Calculated properties

r2SCAN on HSE06 geometries gives the phosphorus-vacancy pair (P_Si–Va_C) in 4H-SiC (space group P63mc) (4H polytype, charge +2, spin 1/2, on the quasi-cubic site of C and the quasi-cubic site of Si, about C3v symmetry, nucleus: C with 4 Si at 1.85 to 1.90 Å, 4.87 Å from the atom with the most spin, mean of 3 alike) (remark: in a test radical the isotropic part was over 25% off the all-electron value) an isotropic ¹³C hyperfine coupling constant of 16.0 MHz and a dipolar ¹³C hyperfine coupling constant T (A∥ = a_iso + 2T) of 2.99 MHz.

HSE predicts that a titanium substitutional in diamond (C) (charge -1, spin 1/2, about D2d symmetry, nucleus: C with 4 C at 1.49 to 1.56 Å, 2.57 Å from the atom with the most spin, mean of 8 alike) has an isotropic ¹³C hyperfine coupling constant of 35.1 MHz, a dipolar ¹³C hyperfine coupling constant T (A∥ = a_iso + 2T) of 1.42 MHz, a Voronoi spin population of the atom of 0.013 electrons, a N_s↑ − N_s↓ in the atom's PAW sphere of 0.005 electrons and a net p-electron spin within the atom's projector augmented-wave sphere of 0.005 electrons.